We ran HSE06 ΔSCF on r²SCAN geometries on an In atom (neighbours O at 2.09, 2.14, 2.23, 2.28 and 2.29 Å; H at 2.02 Å; nearest metal Zn at 3.14 Å; 2.02 Å from the defect) at an O vacancy holding one H (charge +1; as H on metal; the missing O was bonded to 3 In and 1 Ga; nearest metals In at 2.2 Å, In at 2.2 Å, In at 2.3 Å, Ga at 2.4 Å and In at 3.1 Å) in amorphous phase of In-Ga-Zn-O with 4:1:1 cation stoichiometry (remark: not checked against measurements; a learned potential made the glass; without the cell's charged background, about 0.2 eV higher per unit of positive charge) and found that its core-electron binding energy shift ΔCEBE of In 3d from the In mean in the defect-free film is 0.13 eV.
We ran r²SCAN ΔSCF on an In atom (with a share of the trapped electrons; neighbours O at 2.05, 2.19, 2.25 and 2.27 Å; nearest metal Zn at 2.93 Å; 1.76 Å from the defect) at an O vacancy (charge 0; the missing O was bonded to 2 In and 1 Zn; nearest metals Zn at 1.7 Å, In at 1.8 Å, In at 2.3 Å, Ga at 3.2 Å and Ga at 3.2 Å) in non-crystalline InGaZnO₄ formed by cooling at 270 kelvin per picosecond (remark: not checked against measurements; a learned potential made the glass) and found that its core-electron binding energy shift ΔCEBE of In 3d from the In mean in the defect-free film is -0.76 eV.
When an In atom (with a share of the trapped electrons; neighbours O at 2.20, 2.21, 2.30, 2.31 and 2.33 Å; nearest metal In at 2.85 Å; 4.74 Å from the defect) at interstitial H (charge -1; as a hydroxyl; nearest metals Zn at 2.6 Å, Ga at 2.6 Å, In at 2.8 Å, Ga at 2.9 Å and Zn at 3.3 Å) in amorphous phase of In-Ga-Zn-O with 3:2:1 cation stoichiometry is calculated with r²SCAN ΔSCF (remark: not checked against measurements; a learned potential made the glass; metals trap two of the electrons, and in HSE06 such forms are almost never as stable as charge +1; includes a lasting rearrangement of the glass; without the cell's charged background, about 0.2 eV higher per unit of positive charge), the core-electron binding energy shift ΔCEBE of In 3d from the In mean in the defect-free film is -0.41 eV.
We ran HSE06 ΔSCF on r²SCAN geometries on an In atom (with a share of the trapped electrons; neighbours O at 2.06, 2.07, 2.17, 2.26 and 2.27 Å; nearest metal In at 3.02 Å; 4.7 Å from the defect) at an O vacancy holding one H (charge -1; as H on metal; the missing O was bonded to 2 In, 1 Ga and 1 Zn; nearest metals Zn at 1.9 Å, Ga at 2.0 Å, In at 2.1 Å, In at 2.4 Å and Ga at 3.4 Å) in amorphous phase of In-Ga-Zn-O with 3:1:2 cation stoichiometry (remark: not checked against measurements; a learned potential made the glass; it may ionize in a larger cell; metals trap two of the electrons, and in HSE06 such forms are almost never as stable as charge +1; without the cell's charged background, about 0.2 eV higher per unit of positive charge) and found that its core-electron binding energy shift ΔCEBE of In 3d from the In mean in the defect-free film is -0.35 eV.
When an In atom (neighbours O at 2.13, 2.24, 2.24, 2.24 and 2.36 Å; H at 1.78 Å; nearest metal In at 3.16 Å; 1.78 Å from the defect) at an O vacancy holding two H (charge 0; as two H on metals; the missing O was bonded to 4 In; nearest metals In at 1.8 Å, In at 2.4 Å, In at 2.5 Å, In at 3.1 Å and In at 3.7 Å) in non-crystalline In₂O₃ is calculated with LAK ΔSCF on r²SCAN geometries (remark: not checked against measurements; a learned potential made the glass), the core-electron binding energy shift ΔCEBE of In 3d from the In mean in the defect-free film is -0.32 eV.
We ran r²SCAN ΔSCF on an In atom (with a share of the trapped electrons; neighbours O at 2.17, 2.22, 2.35 and 2.37 Å; nearest metal Ga at 2.65 Å; 4.55 Å from the defect) at interstitial H (charge -1; as a hydroxyl; nearest metals Ga at 2.3 Å, Zn at 2.3 Å, In at 2.6 Å, Ga at 2.8 Å and Ga at 3.0 Å) in amorphous phase of In-Ga-Zn-O with 1:2:1 cation stoichiometry (remark: not checked against measurements; a learned potential made the glass; it may ionize in a larger cell; metals trap two of the electrons, and in HSE06 such forms are almost never as stable as charge +1; without the cell's charged background, about 0.2 eV higher per unit of positive charge) and found that its core-electron binding energy shift ΔCEBE of In 3d from the In mean in the defect-free film is -0.67 eV.
We ran r²SCAN ΔSCF on an In atom (with a share of the trapped electrons; neighbours O at 2.13, 2.17 and 2.25 Å; nearest metal Zn at 2.64 Å; 1.4 Å from the defect) at an O vacancy (charge 0; the missing O was bonded to 2 In and 2 Zn; nearest metals In at 1.4 Å, Zn at 2.2 Å, Zn at 2.6 Å, Zn at 2.6 Å and In at 2.7 Å) in amorphous phase of In-Ga-Zn-O with 5:1:6 cation stoichiometry (remark: not checked against measurements; a learned potential made the glass) and found that its core-electron binding energy shift ΔCEBE of In 3d from the In mean in the defect-free film is -0.22 eV.
When an In atom (with a share of the trapped electrons; neighbours O at 2.14, 2.17, 2.28, 2.28 and 2.43 Å; nearest metal Zn at 2.78 Å; 1.8 Å from the defect) at an O vacancy (charge 0; the missing O was bonded to 2 In and 1 Zn; nearest metals In at 1.7 Å, Zn at 1.7 Å, In at 1.8 Å, Zn at 3.4 Å and Zn at 3.5 Å) in In-Zn-O in the amorphous phase (In:Zn at. ratio 1:1) is calculated with HSE06 ΔSCF on r²SCAN geometries (remark: not checked against measurements; a learned potential made the glass), the core-electron binding energy shift ΔCEBE of In 3d from the In mean in the defect-free film is -0.06 eV.